First-principles data

[PBEsol] CsCl-type CdTm (Pm-3m), substitutional tin on the cadmium site, substituted fraction x = 1/16: lattice constant a = 3.702 angstrom, mean dopant–neighbour distance over the 8 closest atoms = 3.204 angstrom, relative change in volume per atom = 0.180 %
[r2SCAN] CoPTe(001) surface (P2_13), t_film = 5.8 Å: mean distance to the closest neighbouring atom = 2.274 angstrom, slab thickness between the outermost nuclei = 4.467 angstrom, minimum interatomic distance = 2.128 angstrom
[PBEsol] CuAu3(100) surface (I4/mmm), t_film = 4.0 Å: work function φ = 5.23 eV
[B1WC] AlGa6InN8 (P3m1), neutral gallium-site vacancy (site 2 of 6), 48-atom supercell (remark: doubtful: the moment doesn't fit the electron count, so bands are partly filled on this k-mesh): calculated max. energy gap near EF = 0.624 eV, calculated HOMO-LUMO energy gap ΔEHL = 0.000 eV, net spin magnetization integrated over the cell = 2 μ_B, highest spin moment of any atom = 0.449 μ_B